| Compound | Case | Functional | Remark | Minimum adsorbate–surface Nb–Si distance [angstrom] | Minimum adsorbate–surface I–Si distance [angstrom] | d_max(Nb-I) within the adsorbate [angstrom] |
|---|---|---|---|---|---|---|
| adsorbed NbI5 on the Si-terminated (10-12) surface of NbSi2 at a preadsorbed Si coverage of 13.7 atoms nm⁻² | slab area 1.53 × 10⁻¹⁴ cm² per cell | rev-vdW-DF2 | the surface itself rearranges; the layer has a lower arrangement that the search missed | 2.65 | 2.59 | 2.95 |